At the DFT-r2SCAN level, a V_N–F complex near the Al2SiO5/GaN(0001) interface (0.8 Å from the Al2SiO5/N-face GaN(000-1) interface (interface 2), on the GaN side) (remark: one site in one model; includes a wider rearrangement of the stack; its depth differs with its charge; not checked against measurements) shows a binding energy (positive if bound) relative to interstitial F 5.1 Å into the GaN (Fermi level at the CBM of GaN) of 2.83 eV.